{"formula": "Ba2Sb2O7", "sg": "C2/m, no. 12", "xc": "MACE-MPA-0 (machine-learned potential)", "atomic volume [Å^3/atom]": 20.8}
{"formula": "HgZnSSe", "sg": "R3m", "xc": "DFT (r2SCAN)", "calculated lowest direct band-gap energy E_dir [eV]": 0.146}
{"formula": "PrBr3", "sg": "Cmcm, no. 63", "xc": "r2SCAN+D3(BJ)", "magnetic moment per atom [Bohr magnetons per atom]": 0.50}
{"formula": "Cs2RbRhO6", "sg": "Fm-3m, no. 225", "xc": "DFT-PBEsol", "ΔEf [eV/atom]": -0.73}